First-principles data

Crystal, Space group, Case, Method, Remark, Weakest principal phosphorus-31 hyperfine coupling [MHz], Intermediate-magnitude principal value of the ³¹P hyperfine tensor [MHz], Strongest principal phosphorus-31 hyperfine coupling [MHz]
zinc-blende InP, F-43m, "nitrogen-hydrogen pair (N_P–H_i), charge 0, spin 1/2, about C3v symmetry, nucleus: P with 4 In at 2.56 to 2.57 Å, 8.77 Å from the atom with the most spin, mean of 6 alike", HSE06, the isotropic part lacks core polarization, 5.05, 5.12, 6.64
zinc-blende GaP, F-43m, "magnesium-vacancy pair (Mg_Ga–V_P), charge -3, spin 1/2, about Cs symmetry, nucleus: P with 4 Ga at 2.36 to 2.38 Å, 6.27 Å from the atom with the most spin, mean of 2 alike", HSE06, the isotropic part lacks core polarization, 32.8, 33.3, 52.7